At the r2SCAN+rVV10 level, C14H12Cl2N2O (P-1) shows a n(C 2p) per atom summed over filled states of 2.7, a C 2p-band center vs. VBM (occupied states) of -5.55 eV, a n(H 1s) per atom summed over filled states of 0.7, a H 1s-band center vs. VBM (occupied states) of -6.00 eV, a n(O 2p) per atom summed over filled states of 4.6 and an O 2p-band center vs. VBM (occupied states) of -3.28 eV.
At the r²SCAN level, Sc2TiIn (Ama2) shows a saturation magnetization of 0.37 T and a spin polarization P at the Fermi energy of 53 %.
At the r²SCAN level, hexagonal Rh3Mg2La3 (P63/mcm, hexagonal) shows a ⟨V_Bader⟩(La) of 24.6 Å^3, a ⟨V_Bader⟩(Mg) of 7.1 Å^3 and a ⟨V_Bader⟩(Rh) of 30.9 Å^3.
According to r²SCAN, trigonal SnZnTeO6 (P321, trigonal) has an average volume per atom of 11.6 Å3/atom.
According to r²SCAN, rhombohedral CuNi8Hf3 (R3m, rhombohedral) has a formation energy per atom of -0.42 eV per atom.
According to r²SCAN, tetragonal ZnPd2Ti2 (P4/mbm, tetragonal) has a reflectance (λ = 450 nm) of 55 %, a reflectance (λ = 550 nm) of 62 %, a reflectance (λ = 633 nm) of 61 % and a reflectance (λ = 650 nm) of 61 %.
According to r²SCAN, Ta4InAlC2 (P-6m2) has a λ at the reflectance dip of 550 nm and a reflectance at the dip of 41 %.
At the r²SCAN level, the Mössbauer signal from 119Sn nuclei in eta6-Sn4Cu5 shows an average Mössbauer isomer shift (IS) referenced to CaSnO3 or SnO2 of 2.08 mm/s.
At the r2SCAN+rVV10 shifted to the HSE06 gap level, orthorhombic Au2K4SbAs (Amm2, orthorhombic) shows a refractive index n along [100] at λ = 589 nm of 3.70, a refractive index at 589 nm for light polarized along b of 2.67 and a refractive index for 589 nm light polarised parallel to the c-axis of 3.88.
According to r²SCAN, triclinic Sc2Te2S2O13 (P-1, triclinic) has a single-crystal elastic constant C11 of 86.7 GPa, a single-crystal elastic constant C12 of 39.7 GPa, a single-crystal elastic constant C13 of -1.5 GPa, a single-crystal elastic constant C22 of 92.3 GPa, a single-crystal elastic constant C23 of 8.1 GPa and a single-crystal elastic constant C33 of 115 GPa.
According to r²SCAN, orthorhombic BaSb2O6 (Fddd, orthorhombic) has an effective mass of electrons of 0.44 m_0.
At the r²SCAN level, rhombohedral CaInB2O6 (R-3, rhombohedral) shows an average on-site plus induced spin moment μ_s per O of 0.17 Bohr magnetons.
According to r2SCAN+SOC, rhombohedral SrRaSe2 (R-3m, rhombohedral) has a valence-band split-off energy of 0.46 eV, a valence-band spin-splitting energy of 0.00 meV, a k-linear spin-splitting coefficient of the valence band of 0.00 eV Å, a spin-splitting energy ΔE (CB) of 0.00 meV and a coefficient α of the linear-in-k spin splitting in the conduction band of 0.00 eV Å.
According to r²SCAN, La6Au2In (Immm) has a ⟨V_Bader⟩(La) of 30.8 Å^3, a ⟨V_Bader⟩(Au) of 33.3 Å^3 and a ⟨V_Bader⟩(In) of 44.6 Å^3.
According to HSE06, rhombohedral PuLiNa2Cl6 (R3, rhombohedral) has a theoretical direct gap E_g^dir of 3.71 eV.
At the r²SCAN level, monoclinic Pd7Y3As4 (C2/m, monoclinic) shows a plasma frequency of 2.57 eV, an rms electron group velocity at E_F of 2.96 ×10⁵ m/s, an electrical resistivity times electron MFP of 24.7 ×10⁻¹⁶ Ω m², a lowest free-carrier plasma energy of 2.11 eV, a highest plasma frequency ω_p in any direction of 2.96 eV and a ρλ product along the best axis of 20.0 ×10⁻¹⁶ Ω m².